Relaxed structures from a DFT study of a free-standing (001) film of 6 cation layers cut from monoclinic (P21/c) HfO2; 2×1 cell, bare, doped with 2 Lu for Hf and 1 O vacancy per 53 Å² cell

They can include metastable forms, forms that only their symmetry keeps from distorting, and reference structures, such as a clean host or a free molecule. Many lattices were held, and may come from another functional. Learned potentials proposed many of the starting structures, and made any amorphous part.

A film (22 Hf, 2 Lu and 47 O atoms), relaxed in r2SCAN+rVV10:
71
Lattice="10.1736 0 0 0 5.1829 0 0 0 29.3" pbc="T T F"
O 4.063 1.539 6.991
O 9.154 1.536 6.987
O 1.283 4.193 7.333
O 6.365 4.196 7.329
Hf 2.841 0.263 7.901
Hf 7.927 0.263 7.895
Hf 0.109 2.79 8.141
Hf 5.195 2.794 8.141
O 6.697 1.572 8.644
O 1.609 1.569 8.651
O 8.705 3.896 9.042
O 3.617 3.897 9.053
O 3.979 1.234 9.557
O 9.066 1.232 9.551
O 0.84 3.536 10.07
O 5.93 3.543 10.063
Hf 2.508 2.393 10.461
Hf 7.595 2.395 10.453
Hf 4.75 4.977 10.844
Hf 9.84 4.981 10.841
O 1.306 0.958 11.225
O 6.387 0.964 11.222
O 3.172 3.894 11.793
O 8.263 3.896 11.777
O 3.635 1.369 12.123
O 8.721 1.37 12.112
O 0.406 4.303 12.733
O 5.5 4.284 12.72
Hf 2.094 0.252 13.073
Hf 7.18 0.25 13.058
Hf 4.299 2.838 13.483
Hf 9.4 2.831 13.474
O 0.912 1.719 13.81
O 5.969 1.694 13.82
O 7.834 3.939 14.418
O 2.739 3.941 14.45
O 3.223 1.28 14.731
O 8.304 1.281 14.708
O 5.072 3.554 15.345
O 10.145 3.504 15.354
Hf 1.672 2.4 15.69
Hf 6.747 2.407 15.661
Hf 3.864 4.982 16.118
Hf 8.956 4.977 16.083
O 0.492 0.911 16.398
O 5.506 0.992 16.468
O 7.407 3.866 17.013
O 2.327 3.881 17.078
O 7.848 1.335 17.317
O 2.803 1.377 17.365
O 9.745 4.27 17.933
O 4.645 4.282 18.002
Hf 1.254 0.231 18.274
Hf 6.242 0.347 18.316
Hf 8.543 2.821 18.628
Hf 3.441 2.828 18.819
O 10.13 1.591 18.992
O 5.082 1.697 19.231
O 7.092 4.092 19.544
O 1.784 3.887 19.648
O 2.327 1.271 19.999
O 7.494 1.43 20.03
O 9.293 3.449 20.541
O 4.187 3.69 20.7
Hf 0.725 2.302 20.905
Lu 6.074 2.898 20.911
Hf 8.373 5.101 21.107
Lu 2.599 4.761 21.389
O 10.106 0.708 21.781
O 7.012 4.311 22.205
O 1.707 3.21 22.313

A film (22 Hf, 2 Lu and 47 O atoms), relaxed in r2SCAN+rVV10:
71
Lattice="10.1736 0 0 0 5.1829 0 0 0 29.3" pbc="T T F"
O 4.009 1.525 7.035
O 9.093 1.526 7.018
O 1.223 4.183 7.381
O 6.3 4.184 7.379
Hf 2.787 0.247 7.944
Hf 7.871 0.25 7.93
Hf 0.05 2.773 8.179
Hf 5.134 2.778 8.189
O 1.559 1.561 8.682
O 6.643 1.561 8.682
O 3.555 3.88 9.101
O 8.644 3.881 9.08
O 3.925 1.213 9.601
O 9.013 1.216 9.575
O 0.772 3.503 10.118
O 5.863 3.517 10.121
Hf 2.452 2.377 10.502
Hf 7.541 2.377 10.486
Hf 4.688 4.961 10.895
Hf 9.783 4.967 10.873
O 1.265 0.921 11.243
O 6.333 0.938 11.255
O 3.111 3.878 11.838
O 8.2 3.881 11.813
O 8.669 1.354 12.121
O 3.58 1.362 12.17
O 0.337 4.305 12.772
O 5.422 4.289 12.797
Hf 2.041 0.229 13.106
Hf 7.126 0.236 13.087
Hf 4.236 2.821 13.544
Hf 9.342 2.811 13.491
O 0.873 1.72 13.81
O 5.922 1.702 13.85
O 2.684 3.93 14.495
O 7.766 3.917 14.455
O 8.258 1.26 14.687
O 3.17 1.249 14.777
O 10.08 3.467 15.366
O 4.976 3.486 15.474
Hf 1.601 2.369 15.715
Hf 6.704 2.389 15.683
Hf 8.93 4.978 16.081
Hf 3.785 4.978 16.184
O 0.454 0.87 16.398
O 5.484 0.906 16.47
O 2.273 3.82 17.111
O 7.329 3.897 17.061
O 7.846 1.378 17.248
O 2.714 1.308 17.388
O 9.694 4.268 17.903
Hf 6.337 0.273 18.271
O 4.492 4.371 18.28
Hf 1.175 0.172 18.373
Hf 8.48 2.861 18.69
Hf 3.285 2.758 18.815
O 10.102 1.633 19.016
O 4.977 1.549 19.166
O 6.859 3.959 19.613
O 1.894 3.95 19.719
O 7.468 1.336 19.819
O 2.299 1.292 20.023
Lu 3.987 0.091 20.528
O 9.235 3.679 20.465
Lu 0.527 2.277 20.904
O 4.176 3.238 20.862
Hf 6.039 2.502 20.99
Hf 7.958 5.015 21.31
O 5.727 0.648 21.647
O 9.479 0.922 21.906
O 7.115 3.489 22.282

A film (22 Hf, 2 Lu and 47 O atoms), relaxed in r2SCAN+rVV10:
71
Lattice="10.1736 0 0 0 5.1829 0 0 0 29.3" pbc="T T F"
O 3.995 1.496 7.021
O 9.08 1.5 7.014
O 1.235 4.145 7.314
O 6.328 4.142 7.309
Hf 2.765 0.227 7.925
Hf 7.855 0.227 7.92
Hf 0.052 2.767 8.144
Hf 5.143 2.769 8.142
O 1.514 1.512 8.698
O 6.603 1.509 8.695
O 3.576 3.871 9.049
O 8.658 3.869 9.056
O 3.892 1.212 9.597
O 8.985 1.21 9.581
O 0.822 3.57 10.028
O 5.912 3.57 10.023
Hf 2.43 2.369 10.491
Hf 7.522 2.367 10.483
Hf 4.696 4.944 10.85
Hf 9.784 4.952 10.852
O 1.186 1.007 11.319
O 6.273 1.005 11.311
O 3.136 3.868 11.78
O 8.216 3.874 11.797
O 8.642 1.334 12.136
O 3.544 1.322 12.177
O 0.408 4.178 12.673
O 5.507 4.159 12.662
Hf 2.007 0.225 13.121
Hf 7.118 0.211 13.094
Hf 4.262 2.803 13.487
Hf 9.332 2.803 13.501
O 5.825 1.527 13.972
O 0.745 1.562 13.998
O 2.727 3.889 14.403
O 7.783 3.9 14.466
O 8.241 1.27 14.696
O 3.109 1.273 14.802
O 0.001 3.648 15.263
O 5.1 3.638 15.272
Hf 6.668 2.351 15.716
Hf 1.587 2.443 15.753
Hf 3.832 4.958 16.108
Hf 8.931 4.992 16.134
O 5.272 1.151 16.72
O 0.208 1.312 16.822
O 2.164 4.086 16.893
O 7.456 3.772 17.103
O 7.748 1.208 17.153
O 2.7 1.419 17.462
O 4.635 3.947 17.86
O 9.835 4.27 17.908
Lu 6.288 0.096 18.239
Hf 1.279 0.176 18.385
Lu 8.852 2.486 18.417
Hf 3.714 2.522 18.88
O 2.22 3.833 19.526
O 4.87 0.955 19.637
O 10.139 1.308 19.58
O 7.459 1.335 19.786
O 2.383 1.272 20.188
O 4.813 3.413 20.633
O 9.437 3.754 20.684
Hf 0.989 2.657 21.09
Hf 3.417 4.888 21.139
Hf 8.912 0.465 21.152
Hf 5.89 1.718 21.266
O 0.124 1.327 22.212
O 2.146 3.829 22.164
O 4.511 0.829 22.286
O 7.353 0.848 22.281

A film (22 Hf, 2 Lu and 47 O atoms), relaxed in r2SCAN+rVV10:
71
Lattice="10.1736 0 0 0 5.1829 0 0 0 29.4" pbc="T T F"
O 3.967 1.544 7.021
O 9.042 1.547 7.032
O 6.283 4.191 7.335
O 1.185 4.203 7.354
Hf 2.739 0.275 7.93
Hf 7.82 0.271 7.936
Hf 0.011 2.808 8.17
Hf 5.103 2.808 8.16
O 1.502 1.578 8.683
O 6.572 1.559 8.706
O 3.528 3.908 9.068
O 8.612 3.913 9.077
O 3.872 1.248 9.59
O 8.952 1.25 9.6
O 0.752 3.564 10.084
O 5.861 3.601 10.054
Hf 2.407 2.407 10.493
Hf 7.484 2.409 10.498
Hf 4.657 4.991 10.867
Hf 9.74 4.99 10.873
O 1.195 0.984 11.262
O 6.242 1.037 11.32
O 3.086 3.92 11.802
O 8.165 3.908 11.813
O 3.53 1.392 12.163
O 8.6 1.369 12.163
O 5.444 4.229 12.703
O 0.326 4.279 12.738
Hf 2.001 0.256 13.097
Hf 7.062 0.258 13.117
Hf 9.289 2.843 13.501
Hf 4.207 2.858 13.531
O 0.772 1.678 13.854
O 5.792 1.603 13.997
O 2.669 3.954 14.446
O 7.735 3.942 14.461
O 3.12 1.318 14.76
O 8.174 1.292 14.755
O 10.063 3.539 15.348
O 5.061 3.697 15.348
Hf 1.545 2.383 15.699
Hf 6.628 2.403 15.759
Hf 8.874 4.992 16.099
Hf 3.798 5.051 16.176
O 0.324 0.951 16.484
O 5.277 1.31 16.816
O 2.233 3.868 17.003
O 7.356 3.86 17.093
O 2.593 1.272 17.334
O 7.853 1.345 17.362
O 9.682 4.203 17.95
O 4.518 4.391 18.012
Lu 6.351 0.083 18.348
Hf 1.16 0.157 18.327
Lu 3.387 2.756 18.601
Hf 8.553 2.748 18.72
O 10.155 1.584 19.177
O 1.94 3.885 19.62
O 7.079 3.787 19.762
O 2.327 1.185 20.135
O 7.313 1.246 20.135
O 4.452 3.379 20.463
O 9.493 3.628 20.563
Hf 0.825 2.377 21.028
Hf 3.209 4.795 21.134
Hf 6.045 2.501 21.208
Hf 8.268 4.94 21.301
O 4.84 0.87 21.571
O 9.728 1.036 21.879
O 2.014 3.607 22.169
O 7.104 3.712 22.379

A film (22 Hf, 2 Lu and 47 O atoms), relaxed in r2SCAN+rVV10:
71
Lattice="10.1736 0 0 0 5.1829 0 0 0 29.4" pbc="T T F"
O 4.011 1.536 7.022
O 9.086 1.538 7.033
O 6.328 4.182 7.334
O 1.23 4.194 7.352
Hf 2.782 0.266 7.931
Hf 7.863 0.263 7.937
Hf 0.055 2.8 8.17
Hf 5.147 2.8 8.16
O 1.546 1.569 8.684
O 6.616 1.55 8.708
O 3.572 3.9 9.068
O 8.656 3.905 9.077
O 3.916 1.239 9.591
O 8.995 1.243 9.602
O 0.796 3.556 10.083
O 5.906 3.594 10.053
Hf 2.451 2.399 10.493
Hf 7.528 2.401 10.499
Hf 4.702 4.984 10.868
Hf 9.785 4.982 10.874
O 1.24 0.975 11.263
O 6.286 1.03 11.323
O 3.131 3.912 11.802
O 8.21 3.9 11.814
O 3.575 1.384 12.164
O 8.645 1.36 12.164
O 5.49 4.218 12.703
O 0.372 4.269 12.738
Hf 2.048 0.247 13.097
Hf 7.108 0.249 13.119
Hf 4.254 2.849 13.532
Hf 9.336 2.834 13.502
O 0.817 1.667 13.855
O 5.836 1.589 14.003
O 2.716 3.944 14.446
O 7.781 3.932 14.462
O 3.167 1.308 14.761
O 8.22 1.282 14.758
O 10.11 3.528 15.348
O 5.11 3.689 15.349
Hf 1.591 2.371 15.699
Hf 6.675 2.392 15.763
Hf 8.922 4.98 16.1
Hf 3.847 5.043 16.177
O 0.37 0.94 16.485
O 5.321 1.307 16.827
O 2.285 3.856 17.001
O 7.405 3.847 17.095
O 2.637 1.26 17.332
O 7.9 1.331 17.363
O 9.733 4.187 17.949
O 4.564 4.385 18.016
Hf 1.211 0.14 18.327
Lu 6.401 0.069 18.353
Lu 3.442 2.739 18.595
Hf 8.606 2.732 18.721
O 0.031 1.565 19.178
O 1.993 3.865 19.617
O 7.132 3.771 19.763
O 2.378 1.165 20.131
O 7.368 1.23 20.137
O 4.506 3.358 20.458
O 9.548 3.61 20.562
Hf 0.88 2.359 21.026
Hf 3.263 4.776 21.129
Hf 6.099 2.484 21.207
Hf 8.324 4.924 21.301
O 4.893 0.851 21.567
O 9.785 1.018 21.881
O 2.07 3.588 22.166
O 7.159 3.696 22.378

A film (22 Hf, 2 Lu and 47 O atoms), relaxed in r2SCAN+rVV10:
71
Lattice="10.1736 0 0 0 5.1829 0 0 0 29.4" pbc="T T F"
O 3.959 1.485 7.019
O 9.049 1.484 7.018
O 1.186 4.137 7.343
O 6.273 4.138 7.341
Hf 2.735 0.212 7.927
Hf 7.823 0.21 7.925
Hf 0.01 2.745 8.161
Hf 5.097 2.745 8.16
O 1.496 1.51 8.685
O 6.586 1.512 8.679
O 8.609 3.849 9.069
O 3.523 3.85 9.07
O 3.869 1.189 9.588
O 8.958 1.186 9.586
O 0.756 3.511 10.071
O 5.842 3.508 10.068
Hf 2.401 2.344 10.489
Hf 7.488 2.342 10.487
Hf 4.65 4.925 10.862
Hf 9.738 4.928 10.865
O 1.183 0.935 11.276
O 6.271 0.93 11.265
O 3.077 3.843 11.808
O 8.166 3.845 11.806
O 3.525 1.306 12.158
O 8.611 1.316 12.155
O 0.331 4.206 12.725
O 5.421 4.201 12.714
Hf 1.985 0.195 13.1
Hf 7.077 0.194 13.097
Hf 4.223 2.777 13.502
Hf 9.28 2.794 13.511
O 0.757 1.614 13.889
O 5.856 1.6 13.88
O 2.658 3.88 14.461
O 7.738 3.891 14.462
O 3.093 1.234 14.767
O 8.2 1.235 14.758
O 5.016 3.522 15.32
O 10.094 3.553 15.343
Hf 1.547 2.37 15.688
Hf 6.647 2.3 15.755
Hf 3.826 4.928 16.108
Hf 8.813 4.937 16.146
O 5.369 0.961 16.519
O 0.296 1.011 16.557
O 7.341 3.77 17.063
O 2.192 3.856 17.085
O 7.791 1.221 17.385
O 2.675 1.327 17.436
O 4.562 4.071 17.884
O 9.706 4.202 17.976
Hf 1.128 0.149 18.238
Lu 6.26 0.021 18.381
Hf 3.342 2.811 18.733
Lu 8.456 2.735 18.766
O 4.906 1.488 19.272
O 10.096 1.337 19.504
O 1.949 4.072 19.702
O 6.951 3.756 19.854
O 2.4 1.529 20.299
O 7.444 1.231 20.37
O 4.345 3.712 20.54
Hf 5.764 2.321 20.802
O 9.539 3.696 20.809
Hf 9.133 0.409 20.958
Hf 1.082 2.791 21.266
Hf 3.306 5.182 21.296
O 4.753 1.108 22.072
O 0.062 1.35 22.239
O 2.103 4.047 22.382

A film (22 Hf, 2 Lu and 47 O atoms), relaxed in r2SCAN+rVV10:
71
Lattice="10.1736 0 0 0 5.1829 0 0 0 29.1" pbc="T T F"
O 3.821 1.478 6.99
O 8.894 1.484 6.996
O 1.056 4.13 7.284
O 6.155 4.121 7.277
Hf 2.588 0.211 7.895
Hf 7.672 0.21 7.902
Hf 4.967 2.752 8.113
Hf 10.048 2.754 8.117
O 1.337 1.498 8.662
O 6.414 1.483 8.684
O 3.4 3.854 9.019
O 8.482 3.857 9.036
O 3.713 1.196 9.565
O 8.798 1.198 9.568
O 0.644 3.551 9.996
O 5.743 3.567 9.984
Hf 2.25 2.348 10.46
Hf 7.335 2.348 10.469
Hf 4.52 4.928 10.819
Hf 9.6 4.926 10.823
O 1.009 0.976 11.273
O 6.078 1.005 11.312
O 2.961 3.85 11.751
O 8.036 3.85 11.78
O 3.366 1.303 12.143
O 8.451 1.308 12.131
O 0.237 4.139 12.628
O 5.343 4.119 12.612
Hf 1.834 0.189 13.071
Hf 6.924 0.195 13.092
Hf 4.092 2.782 13.465
Hf 9.147 2.789 13.473
O 0.548 1.52 13.927
O 5.62 1.475 14.001
O 2.561 3.884 14.388
O 7.623 3.888 14.453
O 8.041 1.264 14.705
O 2.925 1.256 14.755
O 4.978 3.663 15.189
O 10.051 3.659 15.22
Hf 1.365 2.33 15.697
Hf 6.489 2.34 15.744
Hf 3.666 4.929 16.056
Hf 8.76 4.958 16.105
O 10.111 1.311 16.71
O 4.987 1.286 16.781
O 2.202 3.723 16.969
O 7.384 3.69 17.108
O 7.534 1.121 17.191
O 2.449 1.094 17.402
O 4.619 4.037 17.69
O 9.759 4.224 17.874
Lu 8.918 2.326 18.262
Lu 6.18 0.029 18.388
Hf 3.692 2.421 18.366
Hf 1.278 5.004 18.604
O 5.163 1.58 19.443
O 0.171 1.347 19.499
O 2.61 3.703 19.511
O 7.72 1.302 19.969
O 2.65 1.151 20.17
O 5.37 4.079 20.259
O 0.317 4.077 20.391
Hf 9.191 0.251 21.001
Hf 6.339 2.465 20.96
Hf 1.48 2.607 21.098
Hf 3.943 5.125 21.146
O 7.848 3.876 21.325
O 5.183 1.266 22.061
O 0.156 1.438 22.11
O 2.801 3.791 22.089

A film (22 Hf, 2 Lu and 47 O atoms), relaxed in r2SCAN+rVV10:
71
Lattice="10.1736 0 0 0 5.1829 0 0 0 29.3" pbc="T T F"
O 3.825 1.44 6.978
O 8.915 1.437 6.98
O 1.072 4.084 7.276
O 6.153 4.087 7.278
Hf 2.6 0.169 7.886
Hf 7.686 0.168 7.886
Hf 4.971 2.708 8.108
Hf 10.06 2.708 8.106
O 1.35 1.454 8.657
O 6.437 1.456 8.655
O 3.4 3.81 9.023
O 8.491 3.811 9.015
O 3.729 1.151 9.546
O 8.815 1.153 9.552
O 0.653 3.509 9.989
O 5.736 3.506 9.993
Hf 2.268 2.311 10.447
Hf 7.349 2.308 10.448
Hf 4.524 4.889 10.816
Hf 9.616 4.889 10.813
O 1.022 0.944 11.269
O 6.104 0.94 11.267
O 8.048 3.814 11.75
O 2.953 3.819 11.768
O 3.386 1.283 12.103
O 8.459 1.271 12.121
O 0.245 4.111 12.626
O 5.325 4.11 12.632
Hf 1.858 0.163 13.062
Hf 6.925 0.158 13.065
Hf 9.157 2.758 13.448
Hf 4.071 2.75 13.473
O 0.556 1.481 13.924
O 5.641 1.477 13.944
O 7.612 3.84 14.39
O 2.535 3.86 14.439
O 2.973 1.24 14.663
O 8.035 1.208 14.726
O 10.008 3.593 15.207
O 4.952 3.609 15.25
Hf 1.386 2.32 15.657
Hf 6.492 2.299 15.707
Hf 3.699 4.941 16.11
Hf 8.723 4.899 16.08
O 10.161 1.139 16.707
O 5.026 1.321 16.774
O 7.32 3.672 16.988
O 2.401 1.114 17.089
O 2.18 3.719 17.086
O 7.562 1.131 17.325
O 9.735 4.027 17.76
O 4.496 4.295 17.915
Lu 3.73 2.376 18.185
Hf 1.084 0.077 18.269
Hf 8.571 2.514 18.43
Lu 6.17 0.095 18.685
O 10.101 1.417 19.31
O 7.707 4.001 19.531
O 2.479 1.146 19.667
O 5.153 1.867 19.664
O 7.698 1.483 20.139
O 0.582 4.11 20.234
O 5.259 4.504 20.742
Hf 9.033 0.048 20.893
Hf 1.193 2.263 20.915
Hf 4.247 1.034 21.247
Hf 6.638 3.061 21.175
O 10.082 1.292 21.983
O 2.792 2.201 22.008
O 8.039 4.08 22.111
O 5.625 1.835 22.322

A film (22 Hf, 2 Lu and 47 O atoms), relaxed in r2SCAN+rVV10:
71
Lattice="10.1736 0 0 0 5.1829 0 0 0 29.2" pbc="T T F"
O 3.898 1.528 7.006
O 9.039 1.512 6.987
O 1.158 4.16 7.335
O 6.228 4.176 7.317
Hf 2.691 0.246 7.926
Hf 7.801 0.238 7.884
Hf 5.049 2.785 8.134
Hf 10.158 2.766 8.15
O 6.55 1.547 8.625
O 1.455 1.528 8.722
O 8.577 3.86 9.004
O 3.484 3.887 9.063
O 8.925 1.201 9.541
O 3.841 1.219 9.574
O 5.793 3.537 10.046
O 0.75 3.587 10.087
Hf 7.441 2.381 10.405
Hf 2.397 2.389 10.51
Hf 4.621 4.98 10.86
Hf 9.751 5.004 10.864
O 6.272 0.946 11.243
O 1.093 1.098 11.344
O 8.142 3.867 11.72
O 3.086 3.888 11.824
O 8.571 1.332 12.06
O 3.572 1.382 12.132
O 5.456 4.231 12.716
O 0.176 4.361 12.839
Hf 7.096 0.204 13.066
Lu 1.983 0.238 13.153
Hf 9.263 2.738 13.326
Hf 4.251 2.81 13.475
O 5.909 1.64 13.849
O 0.769 1.98 14.103
O 7.974 3.889 14.45
O 2.754 3.869 14.568
O 8.245 1.322 14.671
O 3.272 1.248 14.841
O 5.15 3.549 15.316
Hf 6.745 2.371 15.701
Hf 1.863 2.278 15.804
Lu 8.905 5.063 16.13
Hf 3.947 4.904 16.156
O 0.586 0.861 16.47
O 5.591 0.915 16.512
O 2.443 3.756 17.12
O 7.422 3.78 17.101
O 7.911 1.27 17.424
O 2.862 1.215 17.492
O 9.971 3.916 17.691
O 4.75 4.159 17.978
Hf 1.24 0.099 18.33
Hf 6.364 0.158 18.376
Hf 8.632 2.762 18.686
Hf 3.549 2.74 18.794
O 0.038 1.473 19.159
O 5.182 1.579 19.195
O 7.189 3.913 19.636
O 2.084 3.917 19.658
O 7.5 1.245 20.165
O 2.417 1.271 20.206
O 9.598 3.654 20.415
O 4.459 3.596 20.579
Hf 5.948 2.349 21.088
Hf 0.844 2.365 21.054
Hf 3.205 4.899 21.322
Hf 8.331 4.895 21.269
O 4.761 0.968 21.912
O 9.834 0.999 21.894
O 1.956 3.629 22.213
O 7.131 3.612 22.193

A film (22 Hf, 2 Lu and 47 O atoms), relaxed in r2SCAN+rVV10:
71
Lattice="10.1736 0 0 0 5.1829 0 0 0 29.3" pbc="T T F"
O 9.067 1.556 7.025
O 3.963 1.534 7.108
O 6.262 4.182 7.358
O 1.233 4.147 7.482
Hf 7.799 0.28 7.889
Hf 2.769 0.247 8.038
Hf 0.023 2.756 8.239
Hf 5.102 2.799 8.234
O 6.581 1.545 8.731
O 1.471 1.488 8.815
O 8.675 3.991 9.028
O 3.555 3.882 9.171
O 8.937 1.313 9.556
O 3.859 1.204 9.682
O 5.914 3.565 10.108
O 0.689 3.419 10.301
Hf 7.461 2.339 10.581
Hf 2.363 2.252 10.666
Hf 9.669 5.028 10.736
Hf 4.634 4.908 10.954
O 6.278 0.93 11.327
O 1.16 0.743 11.393
O 8.398 3.81 11.842
O 3.124 3.757 11.896
O 8.637 1.171 12.131
O 3.616 1.269 12.23
O 5.522 4.134 12.739
Hf 7.126 0.142 13.18
Lu 2.138 0.181 13.298
Lu 9.303 2.65 13.593
Hf 4.313 2.734 13.606
O 0.976 1.788 13.895
O 5.974 1.584 13.956
O 2.886 3.87 14.6
O 7.802 3.916 14.56
O 8.295 1.242 14.832
O 3.264 1.279 14.915
O 0.199 3.867 15.12
O 5.168 3.535 15.415
Hf 1.675 2.449 15.744
Hf 6.774 2.379 15.818
Hf 3.937 4.949 16.222
Hf 9.021 4.963 16.16
O 5.581 0.945 16.595
O 0.419 1.09 16.578
O 7.505 3.839 17.142
O 2.38 3.872 17.149
O 2.817 1.321 17.514
O 7.917 1.308 17.5
O 9.886 4.152 17.907
O 4.746 4.204 18.033
Hf 1.259 0.249 18.409
Hf 6.35 0.237 18.448
Hf 3.501 2.817 18.82
Hf 8.618 2.819 18.788
O 5.146 1.642 19.243
O 0.043 1.607 19.259
O 2.053 4.011 19.705
O 7.153 3.97 19.696
O 2.389 1.347 20.247
O 7.472 1.312 20.228
O 4.422 3.662 20.622
O 9.538 3.694 20.56
Hf 0.811 2.43 21.143
Hf 5.905 2.422 21.139
Hf 3.179 4.967 21.368
Hf 8.282 4.962 21.358
O 4.728 1.037 21.964
O 9.801 1.055 21.974
O 1.945 3.702 22.275
O 7.064 3.685 22.264

A film (22 Hf, 2 Lu and 47 O atoms), relaxed in r2SCAN+rVV10:
71
Lattice="10.1736 0 0 0 5.1829 0 0 0 29.2" pbc="T T F"
O 3.926 1.504 7.007
O 9.047 1.493 6.986
O 6.249 4.152 7.299
O 1.168 4.148 7.361
Hf 2.715 0.231 7.932
Hf 7.811 0.213 7.879
Hf 5.077 2.766 8.132
Hf 10.161 2.744 8.154
O 6.573 1.527 8.622
O 1.477 1.521 8.704
O 8.593 3.852 9.022
O 3.5 3.861 9.069
O 8.944 1.173 9.541
O 3.852 1.209 9.579
O 5.841 3.545 10.021
O 0.717 3.5 10.112
Hf 7.457 2.337 10.431
Hf 2.398 2.375 10.49
Hf 4.654 4.949 10.85
Hf 9.728 4.959 10.856
O 6.238 0.978 11.231
O 1.179 0.949 11.295
O 8.206 3.794 11.766
O 3.021 3.904 11.81
O 8.644 1.293 12.062
O 3.515 1.371 12.158
O 5.376 4.205 12.665
O 0.294 4.298 12.861
Hf 1.997 0.25 13.118
Lu 7.082 0.165 13.098
Hf 9.291 2.698 13.33
Hf 4.222 2.826 13.492
O 0.794 1.78 13.898
O 5.916 1.755 13.899
O 2.703 3.964 14.493
O 8.174 3.879 14.631
O 3.214 1.266 14.779
O 8.274 1.332 14.796
O 5.124 3.672 15.31
Hf 6.674 2.418 15.689
Lu 1.715 2.357 15.775
Hf 3.858 4.988 16.133
Hf 8.804 5.109 16.206
O 0.427 0.778 16.429
O 5.509 1.01 16.558
O 2.394 3.873 17.131
O 7.359 3.859 17.128
O 7.852 1.286 17.446
O 2.753 1.282 17.499
O 9.859 3.94 17.665
O 4.691 4.2 17.975
Hf 1.194 0.136 18.308
Hf 6.244 0.211 18.407
Hf 8.543 2.797 18.725
Hf 3.45 2.806 18.764
O 10.132 1.518 19.134
O 5.08 1.636 19.218
O 1.969 3.941 19.659
O 7.095 3.963 19.653
O 2.324 1.299 20.201
O 7.404 1.301 20.18
O 9.502 3.691 20.418
O 4.364 3.663 20.573
Hf 0.766 2.406 21.043
Hf 5.839 2.407 21.1
Hf 3.108 4.948 21.331
Hf 8.237 4.94 21.276
O 4.654 1.026 21.928
O 9.749 1.039 21.881
O 1.865 3.664 22.214
O 7.033 3.666 22.206

A film (22 Hf, 2 Lu and 47 O atoms), relaxed in r2SCAN+rVV10:
71
Lattice="10.1736 0 0 0 5.1829 0 0 0 29.2" pbc="T T F"
O 3.948 1.505 7.021
O 9.084 1.482 6.995
O 6.265 4.156 7.328
O 1.202 4.14 7.373
Hf 2.743 0.225 7.946
Hf 7.843 0.21 7.891
Hf 0.024 2.733 8.166
Hf 5.095 2.761 8.152
O 6.605 1.531 8.631
O 1.51 1.512 8.728
O 8.617 3.833 9.011
O 3.523 3.861 9.089
O 3.896 1.204 9.594
O 8.978 1.168 9.55
O 0.752 3.502 10.129
O 5.843 3.519 10.056
Hf 7.49 2.356 10.417
Hf 2.443 2.373 10.518
Hf 4.667 4.949 10.881
Hf 9.788 4.97 10.876
O 6.305 0.938 11.242
O 1.205 0.974 11.32
O 8.213 3.837 11.734
O 3.092 3.891 11.835
O 8.619 1.304 12.062
O 3.549 1.357 12.162
O 5.479 4.235 12.716
O 0.285 4.36 12.887
Hf 7.1 0.228 13.097
Hf 2.005 0.306 13.192
Hf 9.276 2.733 13.329
Hf 4.234 2.833 13.531
O 5.923 1.67 13.838
O 0.804 1.848 13.908
O 7.995 3.937 14.428
O 2.734 4.001 14.482
O 8.268 1.382 14.669
O 3.242 1.3 14.765
O 5.122 3.585 15.31
Hf 6.74 2.419 15.72
Lu 1.745 2.38 15.85
Lu 8.913 5.081 16.137
Hf 3.928 5.001 16.158
O 0.606 0.744 16.419
O 5.598 0.969 16.502
O 2.53 3.848 17.143
O 7.434 3.802 17.089
O 7.919 1.292 17.408
O 2.874 1.262 17.503
O 10.025 3.819 17.601
O 4.805 4.196 17.956
Hf 1.275 0.085 18.283
Hf 6.386 0.183 18.385
Hf 8.674 2.759 18.68
Hf 3.583 2.784 18.77
O 0.056 1.447 19.134
O 5.223 1.621 19.184
O 7.241 3.943 19.615
O 2.105 3.925 19.654
O 2.458 1.293 20.207
O 7.533 1.272 20.16
O 9.646 3.671 20.374
O 4.502 3.641 20.561
Hf 0.895 2.387 21.035
Hf 5.979 2.38 21.079
Hf 8.384 4.918 21.244
Hf 3.237 4.927 21.317
O 4.793 1.002 21.904
O 9.879 1.02 21.875
O 1.991 3.648 22.205
O 7.179 3.643 22.172
